LDA run on Cu2HgSnTe4 (I-42m), S substituting for Te, 1 in 16 (remark: doubtful: it includes the strain energy of another functional's geometry) finished: substitution energy = -0.38 eV
r²SCAN+rVV10 run on Hf3Pd3Zn2 (P6_3/mcm), substitutional Cu on the Zn site, 1 out of 8 finished: substitution energy = 0.56 eV
vdW-DF-C09 run on SrMg2AuGa (I4mm), Zn substituting for Mg, 1 in 10 (remark: doubtful: it includes the strain energy of another functional's geometry) finished: substitution energy = 0.22 eV
GGA-PBEsol run on MgAgSb (I-4c2), Ge substituting for Sb, 1 in 8 finished: substitution energy = 0.47 eV
HSE run on Si2GeSn (Fmm2), substitutional B on the Si site, 1 out of 16 (remark: doubtful) finished: substitution energy = 1.17 eV
r²SCAN run on In3B2As4Sb (P1), substitutional Se on the As site (site 2 of 4), 1 out of 16 (remark: doubtful) finished: substitution energy = -0.05 eV
HSE06+D3(BJ) run on Hf4ZrS10 (P-3m1), Sn substituting for Hf (site 2 of 2), 1 in 12 (remark: doubtful: it includes the strain energy of another functional's geometry) finished: substitution energy = 4.33 eV
HSE run on TiAu4 (C2/m), substitutional Cd on the Au site, 1 out of 24 finished: substitution energy = 0.52 eV